Calculated properties

formula & symmetry & theory & energy of formation [eV per atom] & experiment \\
\hline
rhombohedral NdFe3(BO3)4 & #155 & r²SCAN+U & -2.49 & - \\
tetragonal BaCa2Ti2H14 & #139 & r2SCAN meta-GGA & -0.58 & - \\
orthorhombic Pt2AlCrO8 & #71 & r2SCAN meta-GGA & -1.54 & - \\
orthorhombic NaY(BH4)4 & #20 & r2SCAN meta-GGA & -0.33 & - \\
monoclinic Ag2Al2Te3S & #5 & r²SCAN+rVV10 & -0.50 & - \\
trigonal VW2Se2S4 & #156 & r²SCAN+rVV10 & -0.87 & - \\
orthorhombic K2ZnGe2O6 & #20 & r2SCAN meta-GGA & -1.91 & - \\
kesterite Ag2ZnGeS4 & #82 & r2SCAN meta-GGA & -0.49 & Ag2ZnGeS4 (phase not stated): formation enthalpy -448.9 kJ/mol (298.15 K, from equilibrium with GeS, Ge and ZnS, extrapolated from about 500 K, EMF of galvanic cells) \\
HgCdS2 & R3m & r²SCAN+rVV10 & -0.49 & - \\
orthorhombic Ba2TiS4 & #62 & r²SCAN+rVV10 & -2.14 & - \\
monoclinic LiVP2O7 & #4 & r²SCAN+U & -2.59 & - \\
rhombohedral perovskite CsGeCl3 & - & r²SCAN+rVV10 & -1.60 & - \\
monoclinic Ca6Co3ScO12 & #5 & r²SCAN+U & -2.68 & - \\
monoclinic SrMo2O2(P2O7)2 & #14 & r²SCAN+U & -2.48 & - \\
monoclinic LiLa(CO3)2 & #15 & r2SCAN meta-GGA & -2.34 & - \\
tetragonal SnGeVO6 & #102 & r²SCAN+U & -2.10 & - \\
monoclinic YVOSe2 & #12 & r2SCAN meta-GGA & -2.15 & - \\
tetragonal Sr2CrWO6 & #139 & r²SCAN+U & -2.79 & - \\
TiMoC2 & R3m & r2SCAN meta-GGA & -0.58 & - \\
monoclinic KBe2B3O7 & #15 & r2SCAN meta-GGA & -2.70 & - \\
epsilon-HfH2 & I4/mmm & r2SCAN meta-GGA & -0.53 & formation enthalpy -133 kJ/mol (298 K) \\
Tl3AsS3 & R3m & r²SCAN+rVV10 & -0.39 & - \\
monoclinic La2Hf2O7 & #4 & r2SCAN meta-GGA & -3.81 & - \\
K2ZnTe2 & Ibam & r²SCAN+rVV10 & -1.03 & - \\